| compound | case | method | hydrogen adsorption energy E_ads at the HSE06-D4 level [eV] |
|---|---|---|---|
| Zr2GaC MAX phase | (10-10) face | the study of adsorption in HSE06+D4 (starting from r2SCAN's structures) | -0.96 |